formula & symmetry & case & theory & a-axis lattice constant [Å] & cell parameter along the c axis [Å] & mean dopant-site bond length (CN = 4) [Å] & lattice volume change on a per-atom basis [%] \\
\hline
GaAlPAs & P3m1 & Ge substituting for As, 1 in 9 & DFT-r2SCAN & 3.918 & 6.502 & 2.425 & 0.188 \\